Simulation summary

When amorphous Sb7S80Se13 is calculated with r²SCAN+rVV10 (remark: a learned potential made the glass), the mass per unit volume is 2.628 g/cm³, the elastic modulus is 10.9 GPa, the avg. bond length is 2.186 Å and the formation energy is 0.0614 eV atom⁻¹.

When amorphous SnO2–Al2O3–In2O3–Ga2O3 (45 mol% SnO2, 19.4 mol% Al2O3, 18.6 mol% In2O3, 17.1 mol% Ga2O3) is calculated with r2SCAN (remark: a learned potential made the glass), the low-frequency dielectric constant is 13.2.

We ran r2SCAN on amorphous Ga2O3–In2O3–ZnO–SnO2 (20.8 mol% Ga2O3, 18.1 mol% In2O3, 34.7 mol% ZnO, 26.4 mol% SnO2) (remark: a learned potential made the glass) and found that its low-frequency dielectric constant is 14.1.

We ran r²SCAN+rVV10 on amorphous Ge22Sb38Te40 (at.%) (remark: a learned potential made the glass) and found that its mass per unit volume is 5.769 g/cm³, its elastic modulus is 26.4 GPa, its average CN is 2.93, its avg. bond length is 2.796 Å and its formation energy is 0.0695 eV atom⁻¹.

We ran r²SCAN with HSE06's shift on amorphous Ge43Te57 (at.%) (remark: a learned potential made the glass) and found that its refractive index at 1550 nm is 4.724.

When amorphous Al2O3–SiO2–B2O3 (37.3 mol% Al2O3, 50.7 mol% SiO2, 11.9 mol% B2O3) is calculated with r²SCAN+rVV10 (remark: a learned potential made the glass), the mass per unit volume is 2.560 g/cm³, the elastic modulus is 80.9 GPa, the average cation CN is 4.01, the avg. bond length is 1.683 Å and the formation energy is -2.97 eV atom⁻¹.

When amorphous Al58Si26K16 oxide is calculated with r2SCAN (remark: a learned potential made the glass), the low-frequency dielectric constant is 6.35.

We ran r2SCAN on amorphous Al68Si32 oxide (remark: a learned potential made the glass) and found that its formation energy is -3.031 eV atom⁻¹.

When amorphous Si56Mg32Y12 oxide is calculated with r²SCAN+rVV10 (remark: a learned potential made the glass), the mass per unit volume is 2.962 g/cm³, the elastic modulus is 85.0 GPa, the average cation CN is 4.51, the avg. bond length is 1.870 Å and the formation energy is -3.08 eV atom⁻¹.

We ran r²SCAN+rVV10 on amorphous Ge23Sb12Se65 (at.%) (remark: a learned potential made the glass) and found that its mass per unit volume is 4.432 g/cm³, its elastic modulus is 15.9 GPa, its average CN is 2.59, its avg. bond length is 2.450 Å and its formation energy is -0.194 eV atom⁻¹.

We ran r²SCAN+rVV10 on amorphous Si39As15Se46 (remark: a learned potential made the glass) and found that its mass per unit volume is 3.500 g/cm³, its elastic modulus is 27.6 GPa, its average CN is 2.93, its avg. bond length is 2.338 Å and its formation energy is -0.223 eV atom⁻¹.

We ran r²SCAN+rVV10 on amorphous Ga34In33Zn33 oxide (remark: a learned potential made the glass) and found that its mass per unit volume is 5.927 g/cm³, its elastic modulus is 106 GPa, its average cation CN is 4.78, its avg. bond length is 2.020 Å and its formation energy is -1.79 eV atom⁻¹.

We ran r2SCAN on amorphous Al2O3–SiO2–HfO2 (50.4 mol% Al2O3, 37.6 mol% SiO2, 12 mol% HfO2) (remark: a learned potential made the glass) and found that its low-frequency dielectric constant is 8.13.

We ran r2SCAN on amorphous Si95La5 oxynitride with 20% N (remark: a learned potential made the glass) and found that its formation energy is -2.494 eV atom⁻¹.

We ran r²SCAN+rVV10 on amorphous HfO2–Y2O3–La2O3–Al2O3 (85.7 mol% HfO2, 5.7 mol% Y2O3, 4.6 mol% La2O3, 4 mol% Al2O3) (remark: a learned potential made the glass) and found that its mass per unit volume is 8.440 g/cm³, its elastic modulus is 140 GPa, its average cation CN is 6.39, its avg. bond length is 2.153 Å and its formation energy is -3.73 eV atom⁻¹.

When amorphous HfO2–Nb2O5–Al2O3 (67.5 mol% HfO2, 25.2 mol% Nb2O5, 7.3 mol% Al2O3) is calculated with r²SCAN+rVV10 (remark: a learned potential made the glass), the mass per unit volume is 6.890 g/cm³, the elastic modulus is 116 GPa, the average cation CN is 6.00, the avg. bond length is 2.038 Å and the formation energy is -3.31 eV atom⁻¹.

We ran r²SCAN with HSE06's shift on amorphous HfO2–BaO–TiO2 (51 mol% HfO2, 28 mol% BaO, 21 mol% TiO2) (remark: a learned potential made the glass) and found that its theoretical optical gap E_opt from Tauc extrapolation is 4.54 eV and its refractive index at 633 nm is 2.000.

We ran r²SCAN+rVV10 on amorphous In2O3–ZnO–HfO2–SnO2 (29.9 mol% In2O3, 39 mol% ZnO, 23.4 mol% HfO2, 7.8 mol% SnO2) (remark: a learned potential made the glass) and found that its mass per unit volume is 7.037 g/cm³, its elastic modulus is 110 GPa, its average cation CN is 5.28, its avg. bond length is 2.101 Å and its formation energy is -2.14 eV atom⁻¹.

When amorphous SnO2–In2O3–SiO2 (67.5 mol% SnO2, 20.5 mol% In2O3, 12 mol% SiO2) is calculated with r2SCAN (remark: a learned potential made the glass), the low-frequency dielectric constant is 13.6.

When amorphous Ge28Sn5Se67 is calculated with r²SCAN with HSE06's shift (remark: a learned potential made the glass), the refractive index at 1550 nm is 2.449.

When amorphous La2O3–HfO2–Ta2O5 (39.4 mol% La2O3, 42.5 mol% HfO2, 18.1 mol% Ta2O5) is calculated with r²SCAN+rVV10 (remark: a learned potential made the glass), the mass per unit volume is 7.362 g/cm³, the elastic modulus is 99.7 GPa, the average cation CN is 6.54, the avg. bond length is 2.290 Å and the formation energy is -3.61 eV atom⁻¹.

When Ni66Si27P7 glass (at.%) is calculated with r2SCAN (remark: a learned potential made the glass), the mass per unit volume is 7.248 g/cm³, the average CN is 11.4, the avg. bond length is 2.470 Å and the formation energy is -0.416 eV atom⁻¹.

When amorphous As37Sb23S40 (at.%) is calculated with r²SCAN with HSE06's shift (remark: a learned potential made the glass), the refractive index at 1550 nm is 3.231.

We ran r²SCAN with HSE06's shift on amorphous Hf0.58Si0.3Zr0.12O0.94N0.71 (remark: a learned potential made the glass) and found that its theoretical optical gap E_opt from Tauc extrapolation is 3.53 eV and its refractive index at 633 nm is 2.272.